formula & symmetry & system & functional & surface energy γ [J/m²] \\
\hline
NaCoS2 & P-3m1 & (20-21) surface, no spin & r2SCAN+rVV10 & 0.89 \\
PdPb2 (312) surface & I4/mcm, tetragonal & - & r2SCAN+rVV10 & 0.75 \\